DFT results

trigonal CuCdZnTe3 [P-3m1] | r²SCAN+rVV10 | cell volume per atom 28.2 Å3/atom
orthorhombic TmNiC2 [Amm2] | DFT (r2SCAN) | cell volume per atom 11.6 Å3/atom
trigonal Li2Ge3Te2O13 [P-3] | DFT (r2SCAN) | cell volume per atom 11.5 Å3/atom
trigonal YSiTe3 [P-31m] | HSE06+D3 | cell volume per atom 30.7 Å3/atom
Ta3Co3GaSiAs [P212121] | DFT (r2SCAN) | cell volume per atom 13.5 Å3/atom
triclinic Ba24MgZr5O36 [P-1] | r²SCAN0 | cell volume per atom 18.1 Å3/atom
monoclinic B25C6N25 [Pm] | hybrid DFT (HSE06) | cell volume per atom 10.8 Å3/atom
tetragonal Sr2GaSbO6 [I4/m] | HSEsol | cell volume per atom 11.8 Å3/atom
K15N16O16ClF32 [Cm] | r²SCANh | cell volume per atom 16.0 Å3/atom
cubic Ac2Zr2O7 [Fd-3m] | hybrid DFT (HSE06) | cell volume per atom 15.0 Å3/atom
tetragonal Pt2Zn5Al [P4/mmm] | DFT (r2SCAN) | cell volume per atom 14.0 Å3/atom
tetragonal BaAuH [P4/nmm] | DFT (r2SCAN) | cell volume per atom 24.4 Å3/atom
orthorhombic Li2ZnSiSe2S2 [Pmn2_1] | DFT (r2SCAN) | cell volume per atom 21.1 Å3/atom
Co2Ni3P3 [I4/mmm] | DFT (r2SCAN) | cell volume per atom 12.3 Å3/atom
orthorhombic PdAg3 [Cmmm] | DFT (r2SCAN) | cell volume per atom 16.6 Å3/atom
triclinic Mg2WMo5S8 [P1] | r²SCAN+rVV10 | cell volume per atom 17.5 Å3/atom
tetragonal SrB2C2 [P4/mbm] | DFT (r2SCAN) | cell volume per atom 11.9 Å3/atom
orthorhombic PbSnO4 [Pbcn] | DFT (r2SCAN) | cell volume per atom 12.9 Å3/atom
triclinic Gd7Cu16AuO32 [P1] | r²SCAN+U | cell volume per atom 11.1 Å3/atom
Er2MgNi2 [R-3] | DFT (r2SCAN) | cell volume per atom 19.6 Å3/atom
Ta3Cd [C2/m] | DFT (r2SCAN) | cell volume per atom 18.6 Å3/atom
monoclinic IrSbSi22O48 [C2/m] | r²SCAN0 | cell volume per atom 7.9 Å3/atom
tetragonal La47NbAl16 [I4/mmm] | DFT (PBEsol) | cell volume per atom 28.8 Å3/atom
rhombohedral Ba3Sn2Te6 [R-3c] | hybrid DFT (HSE06) | cell volume per atom 40.7 Å3/atom
orthorhombic MnScAlO4 [Pnma] | r²SCAN+U | cell volume per atom 11.8 Å3/atom
LiTaW3S8 [P63/mmc] | DFT (r2SCAN) | cell volume per atom 18.4 Å3/atom
orthorhombic CaIn2Se4 [Cccm] | HSE06+D3 | cell volume per atom 26.1 Å3/atom
tetragonal YBiO [P4/nmm] | r²SCAN+rVV10 | cell volume per atom 21.3 Å3/atom
trigonal Pb2Hf5N4 [P-3m1] | r²SCAN+rVV10 | cell volume per atom 15.7 Å3/atom
monoclinic Pr4Ru3Rh12Hg9B8 [C2/m] | DFT (r2SCAN) | cell volume per atom 16.8 Å3/atom
NiCoTe2 [P-3m1] | DFT (r2SCAN) | cell volume per atom 18.6 Å3/atom
β-OsP4 [P-1] | DFT (r2SCAN) | cell volume per atom 15.7 Å3/atom